Crystal  Space group  Theory  Static dielectric constant  experiment
LiBO2  C2  r2SCAN meta-GGA  8.5  -
monoclinic C$_2$N$_2$S$_2$Sr  C2/m  r²SCAN+rVV10  7.0  -
arsenopyrite-type RuSbTe  P21/c  r2SCAN meta-GGA  26.7  -
K2MgF4  I4/mmm  r2SCAN meta-GGA  5.9  -
tetragonal ClLaTe  P4/nmm  r2SCAN meta-GGA  17.4  -
rhombohedral AcCsO$_2$  R3m  DFT (PBEsol)  19.3  -
Mg3SbN  Pm-3m  r²SCAN+rVV10  24.4  -
low-cristobalite GaO$_4$P  -  r2SCAN meta-GGA  4.7  GaO4P (alpha-quartz type, P3121): static permittivity 6.1 (single crystal, in the basal plane, 298 K, unclamped, at 1 kHz)